r2SCAN+U gives nickel sulphate (space group Pmn21, No. 31) a single-crystal elastic constant C11 of 164 GPa, a single-crystal elastic constant C12 of 60.0 GPa, a single-crystal elastic constant C13 of 64.4 GPa, a single-crystal elastic constant C22 of 157 GPa, a single-crystal elastic constant C23 of 57.7 GPa and a single-crystal elastic constant C33 of 169 GPa.
r2SCAN gives KEuGe2O6 (space group C2/c, No. 15) a total magnetic moment per atom of 0.60 μB/atom.